Calculated properties

RPBE//r2SCAN+rVV10 run on clean rutile GeO2(110) surface after O → 2 F exchange at 5.6 O sites per nm², removal of one surface atom as GeF4(g), 1.07 nm² surface cell (remark: not checked against measurements; an upper bound; sensitive to the slab's thickness) finished: lowest removal energy found among the sites, with any ligands supplied by the surface = 1.15 eV
RPBE//rev-vdW-DF2 run on the reaction Ti(N(CH3)2)2Cl2* → Ti(CH3NCH2)(N(CH3)2)Cl2* + H* on Si/Ti-terminated Ti5Si3(0001) (remark: this method puts whole depositions too far uphill; the program warned about an electronic state) finished: reaction energy E_rxn, non-interacting separate adsorbates = -0.89 eV
r2SCAN molecular dynamics run on HCl-dosed hydroxylated monoclinic HfO2(-111) slab with 2.3 terminal and 2.3 bridging OH nm⁻² and 0.8 HCl nm⁻², recoil ejection of H2O from the surface, single trajectory, recoil energy 1.709 eV, whole H2O group kicked along the outward surface normal, 1 O–Hf bond to the surface, group's O atom 0.59 Å below the topmost atom, 1.31 nm² cell, 0 K (remark: may be off, as the trajectory didn't conserve energy well) finished: outward z-displacement of H2O at time 13.3 fs = 0.53 Å, outward z-displacement of H2O at time 28.3 fs = 1.02 Å, outward z-displacement of H2O at time 47.8 fs = 1.53 Å, outward z-displacement of H2O at time 70.3 fs = 2.01 Å, outward z-displacement of H2O at time 97.3 fs = 2.52 Å
rev-vdW-DF2 + harmonic transition-state theory run on oxygen in-diffusion at Cu(100), 5.1 oxygen adatoms per square nanometer (3 per cell), all left on the surface but the most weakly bound, which moves from its best surface site to its best buried site no deeper than 2.15 Å (remark: not checked against measurements) finished: log₁₀(k/s⁻¹) at 200 °C = -3.9, log₁₀(k/s⁻¹) at 300 °C = -0.9, log₁₀(k/s⁻¹) at 400 °C = 1.1
HSE06 run on alpha-Al2O3, Co in an interstitial position (Co_i), ground-state configuration along the migration path (remark: not checked against measurements) finished: relaxation volume ΔV_rel of the +3 charge state, Fermi energy at the valence band edge = 12.6 Å3, relaxation volume in charge state +3 with the Fermi level at the conduction band minimum = 37.2 Å3
RPBE//rev-vdW-DF2 run on Rh adatom on P-precovered Rh(111) (6.0 P/nm²), surface cell area 1.01 nm² (remark: the same calculation in rev-vdW-DF2 missed its lab check on clean surfaces; the surface itself rearranges) finished: E_f vs. bulk Rh = -0.01 eV, adsorption energy relative to that on the clean surface (positive = destabilized) = -1.37 eV
LAK on r2SCAN geometries run on amorphous In-Ga-Zn oxide (In:Ga:Zn = 1:4:1), O atom (bonded to 2 Ga and 1 Zn; to 3 Ga and 1 Zn without the defect; 3.08 Å from the defect) at interstitial H (charge -1; as a hydroxyl; nearest metals Ga at 2.2 Å, Ga at 2.7 Å, Ga at 2.7 Å, Ga at 2.8 Å and In at 3.0 Å) (remark: such values missed their lab check; a learned potential made the glass; metals trap two of the electrons, and in HSE06 such forms are almost never as stable as charge +1; includes a lasting rearrangement of the glass) finished: ¹⁷O quadrupole coupling C_Q (eQV_zz/h) = -3.04 MHz
r2SCAN molecular dynamics run on initially bare GaAs(110), then modified (added Cl: 3.0 per nm²), recoil ejection of GaCl from the surface, kick along the outward normal to the group GaCl as a whole with ligands that it shared with its neighbours, which has 3 Ga-As and 1 Cl-Ga bonds to the surface and whose Ga lies 1.91 Å below the highest atom, 1.35 nm² cell at 0 K, one trajectory after a recoil of 5.882 eV finished: normal kinetic energy of GaCl at 16.54 fs = 4.85 eV, normal kinetic energy of GaCl at 35.43 fs = 3.24 eV, normal kinetic energy of GaCl at 59.98 fs = 1.99 eV, normal kinetic energy of GaCl at 88.41 fs = 1.23 eV, normal kinetic energy of GaCl at 125.55 fs = 0.73 eV, normal kinetic energy of GaCl at 172.67 fs = 0.45 eV